Calculated properties

Task: estimate the r²SCAN result for Y3Zn2Si3 (space group Cmcm, No. 63).
Answer: interband contribution to ε2 at 3 eV 12 and interband contribution to ε2 at 5 eV 9.7

Task: estimate the r²SCAN with spin–orbit coupling result for Sr2AgP (space group R-3m, No. 166).
Answer: spin splitting ΔEVB 0.00 meV, valence-band spin-splitting coefficient α 0.00 eV Å, conduction-electron spin splitting 0.00 meV and spin-splitting coefficient αCB 0.00 eV Å

Q: What does r²SCAN give for LaNi2Pt (space group R-3m)?
A: The interband contribution to ε2 at 0.5 eV is 33, the interband contribution to ε2 at 0.75 eV is 24, the interband contribution to ε2 at 1 eV is 29, the interband contribution to ε2 at 1.25 eV is 21, the interband contribution to ε2 at 1.5 eV is 14 and the interband contribution to ε2 at 2 eV is 17.

Q: What does r²SCAN give for NiCrTiS4 (space group Imma)?
A: The net magnetization is 0.3 μB/atom.